DFT results

According to DFT-r2SCAN, SrCa3Te2S2 (space group Cmmm, #65) (biaxially strained by -1.5% in the (001) plane) has a maximum first-shell bond length around strontium of 3.126 angstrom and a (001) out-of-plane strain of 0.925 %.
According to DFT-r2SCAN, Sr2MgAlIn2 (space group Cm, #8) (+1.5% uniaxial strain parallel to [010]) has a maximum first-shell bond length around strontium of 4.318 angstrom and an average transverse strain of -0.371 %.
According to DFT-r2SCAN, BaSrScNbO6 (space group Cm, #8) (biaxially strained by +1% in the (001) plane) has a maximum first-shell bond length around strontium of 3.132 angstrom and a (001) out-of-plane strain of -0.667 %.
At the DFT-r2SCAN level, Sr2Au (space group Pnnm) shows a maximum first-shell bond length around strontium of 3.141 angstrom.
According to DFT-r2SCAN, strontium hafnate (space group Cmcm, #63) (biaxially strained by +1% in the (001) plane) has a maximum first-shell bond length around strontium of 2.781 angstrom and a (001) out-of-plane strain of -0.753 %.
At the DFT-HSE06 level, BaSrCdAs2 (space group Cmc21, #36) shows a maximum first-shell bond length around strontium of 3.630 angstrom.